{"formula": "NaBaNpCl6", "sg": "P-31c", "xc": "r²SCAN+rVV10", "ΔHf [eV per atom]": -2.52}